When the (001) face of CaY₂Cu₃ (#123) (Ca termination above Cu) is calculated with DFT-r2SCAN, the WF is 3.26 eV.

When the (111) face of palladium diantimonide (PdSb₂) (#205) (half a plane of Sb termination above Sb) is calculated with DFT-r2SCAN, the WF is 4.52 eV.

When the (110) face of cubic Laves phase ZrCo₂ (half a plane of Co termination above ZrCo) is calculated with DFT-r2SCAN, the WF is 4.09 eV.

We ran DFT-r2SCAN on the (110) face of L12 MnNi₃ (2 Ni termination above MnNi) and found that its WF is 4.32 eV.

When the (101̄1) face of Pb₂Bi₂Te₅ (#164) (Te termination above Te and Te) is calculated with r2SCAN+rVV10, the WF is 4.91 eV.

When the (001) face of ytterbium dicarbide (YbC₂) (#139) (C termination above Yb) is calculated with DFT-r2SCAN, the WF is 4.39 eV.

We ran DFT-r2SCAN on the (001) face of CrB-type scandium monosilicide (ScSi termination above ScSi) and found that its WF is 3.67 eV.

We ran DFT-r2SCAN on the (110) face of L12 TiPd₃ (half a plane of Pd termination above TiPd) and found that its WF is 4.36 eV.

When the (001) face of HfTi₂N₂ (#71) (half a plane of Hf termination above N) is calculated with DFT-r2SCAN, the WF is 2.68 eV.

When the (201̄) face of NiTi₂S₄ (#12) (S termination above Ti) is calculated with DFT-r2SCAN, the WF is 4.76 eV.

We ran DFT-r2SCAN on the (100) surface of Ca2PdPtSn4 (Amm2) (ending in half a plane of Sn over Sn and CaPt) and found that its WF is 4.45 eV.

We ran DFT-r2SCAN on the (101̄1) face of Ca₃Au₄ (#148) (Au termination above Ca, Au and Ca) and found that its WF is 3.38 eV.

When the (111) face of Ca₂Ir₅B₄ (#69) (half a plane of Ir termination above Ca) is calculated with DFT-r2SCAN, the WF is 3.78 eV.

When the (0001) face of ZrRhSn (#189) (Rh₂Sn₃ termination above Zr₃Rh) is calculated with DFT-r2SCAN, the WF is 4.58 eV.

When the (0001) face of BeB₁₂C₂ (#166) (3 B termination above C) is calculated with DFT-r2SCAN, the WF is 4.99 eV.

When the (110) face of Tb₅Tl₃ (#140) (2 Tb termination above Tl) is calculated with DFT-r2SCAN, the WF is 3.19 eV.

When the (101̄1) face of LaAl₁₂O₁₉ (#186) (La termination above 2 O, 3 O (out of 5 O), 3 Al (out of Al₃O₂), Al (out of AlO), Al (out of AlO), AlO₄ (out of Al₂O₄) and 2 O) is calculated with DFT-r2SCAN, the WF is 3.44 eV.

When the (021) face of Rh₆GaAl₅ (#65) (Rh termination above Al, Rh, Al, Rh, Al, Rh, Al, Rh and Al) is calculated with DFT-r2SCAN, the WF is 4.58 eV.

When the (110) face of BaPt₂Si₂ (#15) (Ba termination above Si) is calculated with DFT-r2SCAN, the WF is 2.64 eV.

We ran DFT-r2SCAN on the (101) surface of TiFe6Al6 (Immm) (ending in TiFe2Al2 over 2 Al) and found that its WF is 4.40 eV.

When the (100) face of LiCa₂Si₃ (#58) (Li termination above Si) is calculated with DFT-r2SCAN, the WF is 3.60 eV.

When the (211) surface of Mn (I-43m) (ending in 2 Mn (out of 6 Mn) over Mn) is calculated with DFT-r2SCAN, the WF is 3.85 eV. As measured, Mn (I-43m) has a work function of 3.76 eV (photoelectric).

When the (110) face of Zr₄NbGa₃ (#140) (2 Zr termination above Ga) is calculated with DFT-r2SCAN, the WF is 3.46 eV.

We ran DFT-r2SCAN on the (10-12) surface of BaPt2O6 (P-31m) (ending in half a plane of BaO2 over O) and found that its WF is 5.28 eV.

We ran DFT-r2SCAN on the (101̄0) face of Zr₅Pb₃Sb (#193) (ZrPbSb termination above Zr) and found that its WF is 4.29 eV.

When the (001) face of EuCuOSe (#129) (half a plane of Se termination above 2 Cu) is calculated with DFT-r2SCAN, the WF is 5.45 eV.

We ran DFT-r2SCAN on the (101̄1) face of hexagonal BaFeO₃ (Fe termination above BaO) and found that its WF is 3.48 eV.

When the (001) face of TiMnPd₆ (#123) (2 Pd termination above TiPd) is calculated with DFT-r2SCAN, the WF is 4.64 eV.

When the (100) surface of Sm9Ga4 (I4/m) (ending in Sm over SmGa) is calculated with DFT-r2SCAN, the WF is 3.32 eV.

When the (110) face of BiIn₂S₄ (#74) (half a plane of S termination above BiInS₂) is calculated with r2SCAN+rVV10, the WF is 4.15 eV.

When the (100) face of iridium(IV) oxide (IrO₂) (#205) (O termination above Ir) is calculated with DFT-r2SCAN, the WF is 5.51 eV.

We ran r2SCAN+rVV10 on the (001) face of BaSb₂ (#11) (Ba termination above Sb) and found that its WF is 2.09 eV.